Rb3CoH6 (Fm-3m, cubic) | GGA-PBEsol | density ρ: 3.577 g cm⁻³ | ⟨dNN⟩: 1.957 Å | unit cell dimension a: 8.419 Å | average nearest-neighbor distance at the 6-coordinate Co site: 1.551 Å
t-hafnium(IV) oxide, uniaxial strain ∥ [110]: -0.8% | r²SCAN (remark: doubtful) | mh* (harmonic average over directions): 1.230 m_e